A neutral Au vacancy defect in Au2V3 (I4/mmm, No. 139) (25-atom host supercell, Au-rich regime) was studied in DFT (PBEsol), where its formation enthalpy equals 1.63 eV.
A neutral Np vacancy defect in Np3Se4 (I-43d, No. 220) (28-atom host supercell, Np-rich regime) was studied in DFT (PBEsol) (remark: doubtful), where its formation enthalpy equals 0.54 eV.
Within r²SCAN+SOC, a neutral Si vacancy defect in ThSi2 (P6/mmm, No. 191) (24-atom host supercell, Si-rich regime) (remark: doubtful: it includes the strain energy of another functional's geometry) is found to have a formation enthalpy of 0.23 eV.
Within DFT (PBEsol), a neutral Au antisite on the Zn site in ZnAuY2 (Fm-3m, No. 225) (supercell size: 32 atoms, reference: pure elements) is found to have a formation enthalpy of -1.08 eV.